| crystal | space group | system | theory | remark | result |
|---|---|---|---|---|---|
| amorphous SiO2 with 4.1×10¹⁴ OH/cm² | - | reaction O-H* + Ru(tmm)(CO)3 → O-Ru(CO)3(tmm·H)* (Ru(tmm)(CO)3 = tricarbonyl(trimethylenemethane)ruthenium) at a full inhibitor layer of butyltrihydroxysilane (bound by Si(nBu)(OH)3 + H* → SiC4H11O2* + H2O; 2.8 per nm²), in-plane cell area 1.45 nm² | rev-vdW-DF2//r2SCAN+rVV10 | not checked against measurements; from a constrained structure, not a true saddle; one patch of a glass that a learned potential made; the slab has a lower form; the true top may be higher | apparent barrier (transition state vs. separated reactants) 0.23 eV; activation energy from the adsorbed state 0.81 eV; transition-state energy difference between the inhibited and uninhibited surfaces (inhibited − uninhibited, each at its best site) -0.01 eV |
| 4H-SiC | P63mc | Ga on Si's site next to interstitial C, 4H polytype, charge -1, Cs symmetry, atom: the defect's C, with 1 C, 2 Si and 1 Ga as neighbours | r²SCAN | - | Einstein wavenumber ν̃_E in the stiffest direction with the remaining atoms held fixed 1213 1/cm; ν̃_E (intermediate-stiffness axis, all other atoms fixed) 693 1/cm; single-atom vibrational frequency in the softest direction with all other atoms frozen 531 1/cm |
| intermediate of the gas-phase silylation Ir(C2H4)2Cp + SiH4 → Ir(C2H4)2(SiH3) + CpH | - | multiplicity 1, with Ir–C (breaking) and Ir–Si (forming) as its only reacting bonds | PBE0-D3(BJ)//ωB97X-D3(BJ) | not checked against measurements | enthalpy relative to the separated reactants at 298 K 37.7 kJ mol⁻¹ |
| amorphous InGaZnO4 (cooled at 3 K/ps) | - | Ga atom (bonded to 5 O; 2.60 Å from the defect) at interstitial H (charge -1; as a hydroxyl; nearest metals Ga at 2.6 Å, Ga at 2.6 Å, Zn at 3.1 Å, Zn at 3.1 Å and Zn at 3.2 Å) | r²SCAN | such values missed their lab check; a learned potential made the glass; metals trap two of the electrons, and in HSE06 such forms are almost never as stable as charge +1; includes a lasting rearrangement of the glass | ⁷¹Ga C_Q 28.2 MHz; electric field gradient asymmetry parameter 0.27 |
| aqueous [SbCl(OH)2] | - | trigonal pyramidal, singlet | B3LYP-D4/C-PCM with 12 explicit outer waters | - | average Sb–Cl bond length 2.463 Å; mean antimony–oxygen distance for coordinated OH⁻ 1.997 Å; number of hydrogen bonds donated to outer-sphere water molecules 2; count of accepted hydrogen bonds from outer-sphere water 3 |
| reaction Nb(N(CH3)2)5(g) + 19/2 SiH2Cl2(g) → NbSi2(s) + 4 SiHCl3(g) + 7/2 SiCl2(g) + 5 HCN(g) + 10 H2(g) + 5 CH4(g) | - | - | rev-vdW-DF2 | this method missed its lab check, putting depositions too far uphill | electronic energy change of the reaction, ΔE 9.79 eV; reaction free energy at 200 °C with each gas at 1 bar -2.92 eV; reaction free energy at 300 °C with each gas at 1 bar -5.20 eV; reaction free energy at 400 °C with each gas at 1 bar -7.49 eV |
| otherwise H-covered Si(001)-(2×1) with SB steps (rebonded) | - | reaction Si3H8(g) → SiH(SiH3)2* + H* (dissociative adsorption) at the two atoms of the upper terrace's last dimer (bare Si and bare Si), in-plane supercell area 4.73 nm² | r2SCAN+rVV10 | not checked against measurements | binding energy before reaction (negative if bound) -0.45 eV; energy change on going from the separated reactants to the product -2.52 eV |
| otherwise H-terminated Si(001)-(2×1) | - | reaction SiH4(g) → SiH3* + H* (dissociative adsorption; SiH3 goes to the Ge atom and H to the Si atom) at the two atoms of one dimer (bare Si and bare Ge), in-plane supercell area 2.36 nm² | r2SCAN+rVV10 | - | R(Si-Ge) in the transition-state geometry, new bond 2.79 Å; R(H-Si) in the transition-state geometry, new bond 1.59 Å; R(Si-H) in the transition-state geometry, bond broken 1.77 Å; lower limit of the transition-state imaginary frequency 181 1/cm |
| gaseous HSCH2CH2SH | - | name: 1,2-ethanedithiol | binary-encounter-Bethe (BEB) theory on Hartree-Fock orbitals with an ωB97M-V threshold | not checked against measurements | total EI cross section (70 eV) 13.0 Å²; total EI cross section (100 eV) 12.3 Å²; total EI cross section (200 eV) 9.44 Å²; total EI cross section (500 eV) 5.37 Å²; total EI cross section (1000 eV) 3.21 Å² |
| polar orthorhombic (Pca21) Hf0.5Zr0.5O2 with Al on 3.12% of the cation sites, Ga on 3.12% of the cation sites and compensating vacancies on 1.56% of the O sites | - | stress-free, one quasi-random Hf15Zr15AlGaO63 cell, single domain, axis 1 the long one and 3 along the polarization as counted from fluorite | r²SCAN | not checked against measurements | piezoelectric modulus e33 -1.20 C m⁻²; piezoelectric modulus e31 -1.90 C m⁻²; piezoelectric modulus e32 -1.58 C m⁻²; piezoelectric modulus e15 -0.31 C m⁻²; piezoelectric modulus e24 0.98 C m⁻² |
| reaction SiHClBrI(g) + e⁻ → SiHBrI⁺(g) + Cl(g) + 2e⁻ | - | - | ωB97M-V//ωB97X-D3(BJ) | not checked against measurements | thermodynamic energy threshold E_thr at 0 K 12.04 eV |
| the Al vacancy on Al-terminated L12 Al3Sc(110) | - | ideal cut, lowest-energy termination | r2SCAN + transition-state theory with r2SCAN vibrations | this method missed its lab check on pure metals' adatoms | log10 D of the defect itself, not weighted by its concentration, in cm²/s at 300 °C across [001] -12.9; log10 surface mass diffusivity δD [cm³/s], stoichiometric crystal, across [001], 100 °C -32.3; log10 surface mass diffusivity δD [cm³/s], stoichiometric crystal, across [001], 300 °C -24.4; log10 surface mass diffusivity δD [cm³/s], stoichiometric crystal, across [001], 400 °C -22.2 |
| Ge-doped InGaZnO4 (R3m, 6.25% of Ga sites, 7.7×10²⁰ cm⁻³) | - | Ga and Zn on separate crystal planes, periodically arranged neutral dopants, cell fixed to the undoped r2SCAN one, spin-orbit interaction omitted | TASK on r2SCAN geometries | the same calculation in HSE06 missed its lab check | calculated ΔE_g (undoped host, same electron density, jellium background) -0.023 eV; optical band gap widening (undoped host, same electron concentration, jellium background) 0.906 eV; electron optical mass in the jellium-doped pure host at equal carrier density 0.399 m_0; unscreened ω_p of the jellium-compensated pristine host at equal electron concentration 1.63 eV |
| gas-phase reaction Ir(iPr-amd)(chd) + NH3 → Ir(NH2)(chd) + HiPr-amd | - | chd: 1,3-cyclohexadiene, iPr-amd: N,N'-diisopropylacetamidinato | ωB97M-V//PBE0-D3(BJ) | not checked against measurements | 298 K reaction enthalpy 102.1 kJ mol⁻¹; reaction free energy at 298 K and 1 bar 88 kJ mol⁻¹; reaction free energy at 500 K and 1 bar 76 kJ mol⁻¹; reaction free energy at 700 K and 1 bar 63 kJ mol⁻¹ |
| OH-terminated m-HfO2(-111) (terminal OH: 2.3 nm⁻², bridging OH: 2.3 nm⁻²) | - | C atom (in C9H21HfO3; bonded to 3 H and C; one of 6 alike) of the adsorbed product of the step O-H* + Hf(OiPr)4 → O-Hf(OiPr)3* + iPrOH, 0.76 nm⁻² coverage | r2SCAN+rVV10 | the product may have lower forms | C-H bond distance 1.09 Å; r(C-C) 1.51 Å; height above the topmost non-hydrogen atom of the adsorbate-free surface 2.0 Å |
| the coincidence interface of Si-terminated NiSi2(111) with N-terminated TiN(111) | - | matched at 7:12 surface cells, rotated by 10.9°, TiN strained by -2.8% and -2.8% | RPBE | the same calculation in r2SCAN missed its lab check; an idealized interface; a lower structure may exist; the parted face is only metastable | adhesion energy 1.58 J/m²; work of separation for a clean split at the interface, with no atoms transferred between the faces 1.95 J/m² |